Simulation summary

At the r²SCAN+rVV10 with HSE06 band edges level, trigonal MgO2H2(0001) covered by hexagonal WS2(0001) shows a valence offset (film less substrate) of 0.518 eV and a conduction offset (film less substrate) of -4.52 eV.
At the r²SCAN+rVV10 level, a tetragonal WO3(001)/orthorhombic Bi2SiO5(100) junction shows a shortest distance across of 2.06 Å.
According to r²SCAN+rVV10 with HSE06 band edges, P63/mmc MoTe2(0001) on P63/m Ba4Ta2O9(0001) has a valence offset (film less substrate) of -0.138 eV and a conduction offset (film less substrate) of -4.53 eV.
According to r²SCAN+rVV10, a fcc Ag(111)/tetragonal ZrO2(100) junction, lattice match 4 has a shortest distance across of 2.43 Å and an interface dipole of 0.846 eV.
At the HSE06 with r²SCAN's spin-orbit shift level, monolayer BiTeI stacked on monolayer GaSe shows a calculated lower sheet's gap of 2.98 eV and a calculated upper sheet's gap of 1.17 eV.
According to r²SCAN+rVV10, Pca21 ZrO2(100) on Pnna GeAsSe(001) has a work of separation of 0.483 J/m², a shortest distance across of 2.94 Å and an interface dipole of 0.823 eV.
At the r2SCAN level, an amorphous SiO2/HfO2 gate stack with 50% B–50% Be oxide dipole layer (remark: a learned potential made the glass) shows an added thickness of 1.63 Å and an energy per cation from its crystalline oxide of 0.317 eV.
According to r2SCAN, Ti2GaN [P63/mmc] has a volume of 13 Å³ per atom.
According to r2SCAN, cubic HfO2 has a work of adhesion to Ru(0001) by r2SCAN of 0.85 J/m², an energy of the interface with Ru(0001) by r2SCAN of 3.06 J/m² and a wetting ratio with Ru(0001) by r2SCAN of 0.15.
At the r²SCAN+rVV10 with HSE06 band edges level, hexagonal Si3N4(0001) covered by cubic Si(111) shows a valence offset (film less substrate) of 1.72 eV and a conduction offset (film less substrate) of -2.95 eV. Experimentally, the interface of Si with Si3N4 (amorphous) has a valence band offset of 1.8 eV (in size) and a conduction band offset of 2 eV (Si3N4's edge is the higher, film, high-field injection and XPS).
According to r²SCAN+rVV10, Fm-3m NaCl(100) on Fm-3m KI(110), fit 2 has a work of separation of 0.237 J/m², a shortest distance across of 3.12 Å and an interface dipole of 0.161 eV.
At the r²SCAN+rVV10 level, a tetragonal SnO2(100)/rhombohedral BaTiO3(11-20) junction shows a work of separation of 1.87 J/m², a shortest distance across of 1.94 Å and an interface dipole of 1.72 eV.